Formula & Symmetry & System & Theory & Remark & Axial ⁹¹Zr hyperfine coupling b (A∥ = a + 2b) [MHz] \\
\hline
monoclinic ZrO$_2$ & P2$_1$/c & calcium–nitrogen defect pair ($\mathrm{Ca_{Zr}}$–$\mathrm{N_{O}}$), charge +2, spin 1/2, on the O site with 3 Zr at a mean 2.09 Å, about C1 symmetry, nucleus: Zr with 7 O at 2.03 to 2.27 Å and 1 N at 2.58 Å, 2.58 Å from the atom with the most spin & HSE & the isotropic part lacks core polarization & -1.27 \\
HfZrO$_4$ & Pc & gallium–lanthanum defect pair ($\mathrm{Ga_{Hf}}$–$\mathrm{La_{Hf}}$), polar orthorhombic phase, Hf and Zr in alternate (001) planes, charge -1, spin 1/2, about C1 symmetry, nucleus: Zr with 7 O at 2.05 to 2.24 Å, 2.24 Å from the atom with the most spin & HSE & this charge is never the stable one; the isotropic part lacks core polarization & 0.55 \\